Computed values

HfZr2N (Cmc21)
functional: rev-vdW-DF2
remark: doubtful: it includes the strain energy of another functional's geometry
heat of formation: -1.10 eV atom⁻¹

Pt₂Ni₄Al₉ (R3, No. 146)
functional: r²SCAN
heat of formation: -0.78 eV atom⁻¹

Ga₇W₄Ta₂B (C2, No. 5)
functional: GGA-PBEsol
heat of formation: 0.21 eV atom⁻¹

In₄Sc₂Te₃S₅ (Pm, No. 6)
functional: GAM
remark: doubtful: it includes the strain energy of another functional's geometry
heat of formation: -0.56 eV atom⁻¹

ZnCo₂Y₃ (P4/mmm, No. 123)
functional: mBEEF
remark: doubtful: it includes the strain energy of another functional's geometry
heat of formation: -0.29 eV atom⁻¹

Bi4STe5 (Cm)
functional: r²SCAN+D3(BJ)
heat of formation: -0.28 eV atom⁻¹

WTa₂Te₆ (C2/m, No. 12)
functional: SG4
remark: doubtful: it includes the strain energy of another functional's geometry
heat of formation: -0.27 eV atom⁻¹

CaBa₃Te₃Se (Amm2, No. 38)
functional: HSE
heat of formation: -2.01 eV atom⁻¹

Ag₄V₃Hf₃ (Amm2, No. 38)
functional: r²SCAN
heat of formation: 0.06 eV atom⁻¹

Cr₈NbTa₃ (P4̄m2, No. 115)
functional: PET-OMat-S (machine-learned potential)
heat of formation: -0.11 eV atom⁻¹

Sn5Si (Cmc21)
functional: GGA-PBEsol
heat of formation: 0.14 eV atom⁻¹

NiPd₂Te₆ (P3̄1m, No. 162)
functional: GGA-PBEsol
remark: doubtful: two programs disagree under PBEsol
heat of formation: -0.29 eV atom⁻¹

NiTi₂P (P2₁/m, No. 11)
functional: MACE-MPA-0 (machine-learned potential)
heat of formation: -0.90 eV atom⁻¹

ScLaO₂Se (Cmcm, No. 63)
functional: GGA-PBEsol
heat of formation: -3.06 eV atom⁻¹

GaPd₈Te₂ (P1̄, No. 2)
functional: r²SCAN
heat of formation: -0.37 eV atom⁻¹

AuAgCs₂Cl₄F₂ (Fmmm, No. 69)
functional: SevenNet-l3i5+D3(BJ) (machine-learned potential)
heat of formation: -1.40 eV atom⁻¹

Ir₄ZrHf₃Ca₂ (C222, No. 21)
functional: GGA-PBEsol
heat of formation: -0.71 eV atom⁻¹

ZnLaSi (I4̄m2, No. 119)
functional: DFT-LDA
remark: doubtful: it includes the strain energy of another functional's geometry
heat of formation: -0.62 eV atom⁻¹

TiHfU₂Cs₂Te₁₀ (P2/m, No. 10)
functional: r²SCAN
heat of formation: -1.05 eV atom⁻¹

Ga₈Cu₃Ge₄ (C2, No. 5)
functional: GGA-PBEsol
heat of formation: 0.00 eV atom⁻¹

RhTa₅ (Cmmm, No. 65)
functional: MS-PBEl
remark: doubtful: it includes the strain energy of another functional's geometry
heat of formation: -0.21 eV atom⁻¹

Ba2MgAsSb (Cmc21)
functional: GGA-PBEsol
heat of formation: -0.99 eV atom⁻¹

PtRaBr₅Cl (Cm, No. 8)
functional: PET-MAD-S 1.6 (machine-learned potential)
heat of formation: -1.33 eV atom⁻¹

ScO (R-3m)
functional: r²SCAN
heat of formation: -3.13 eV atom⁻¹

InGaCrAlO6 (R3)
functional: OFR2
heat of formation: -2.19 eV atom⁻¹

orthorhombic MgGeN₂
functional: PET-OMAD-S (machine-learned potential)
heat of formation: -0.71 eV atom⁻¹

Cu₅Si (P6̄2m, No. 189)
functional: PET-OMAD-S (machine-learned potential)
heat of formation: -0.10 eV atom⁻¹

ZnAu₄Mg₃ (P4/mmm, No. 123)
functional: vdW-DF2
remark: doubtful: it includes the strain energy of another functional's geometry
heat of formation: -0.48 eV atom⁻¹

Ta₂MgSe₄ (Pnnm, No. 58)
functional: GGA-PBEsol
heat of formation: -0.94 eV atom⁻¹

Zn₃Cu₂Au₃ (P6̄2m, No. 189)
functional: GGA-PBEsol
heat of formation: -0.14 eV atom⁻¹

TiNi5Cu2 (I4/mmm)
functional: GGA-PBEsol
heat of formation: -0.23 eV atom⁻¹

SnAuAg₂ (Cmcm, No. 63)
functional: PET-OMat-S (machine-learned potential)
heat of formation: -0.03 eV atom⁻¹